Calculated properties

Task: estimate the r2SCAN+U+rVV10 result for CsMnCl4 (P4/mmm).
Answer: net magnetization 0.67 Bohr magnetons per atom

Q: What does r2SCAN+rVV10 give for tetragonal BBa2N3Sr (P4mm)?
A: The calculated band-gap energy is 0.66 eV.